According to r2SCAN with half a core hole, an O atom (of a hydroxyl; neighbours Zn at 1.94 Å (which has 4 O), In at 2.09 Å (5 O); H at 0.972 Å; 0.97 Å from the defect) at interstitial H (charge +1; as a hydroxyl; nearest metals In at 2.6 Å, Ga at 2.7 Å, Zn at 2.7 Å, Zn at 2.8 Å and Ga at 3.0 Å) in amorphous InGaZnO4 (a-InGaZnO4) (remark: such values missed their lab check; a learned potential made the glass) has an O K-edge absorption onset shift relative to the same atom without the defect of 1.62 eV and an O K-edge XAS centroid shift vs. the same atom in the defect-free structure of 1.22 eV.